With HSE06 on r2SCAN geometries, we obtain for Si-site Fe in the core of the 90° Si-core Shockley partial in silicon carbide (F-43m) (Burgers vector 1/6⟨112⟩, line along ⟨110⟩, glide plane (111), core structure: glide set, with the double-period reconstruction, one defect per 12.3 Å of line) (remark: not checked against measurements) a +1/0 charge-state transition energy in the bulk crystal, away from the dislocation, referenced to the bulk valence band edge of 0.57 eV and a 0/-1 charge-state transition energy in the bulk crystal, away from the dislocation, referenced to the bulk valence band edge of 0.97 eV.
With HSE06 on r2SCAN geometries, we obtain for Fe on Al's site at the threading mixed (a+c) dislocation in AlN (P63mc) (Burgers vector 1/3⟨11-23⟩, line along [0001], glide plane (1-100), lowest core structure found, one defect per 10.0 Å of line) (remark: not checked against measurements) a 0/-1 charge-state transition energy in the bulk crystal, away from the dislocation, referenced to the bulk valence band edge of 3.36 eV.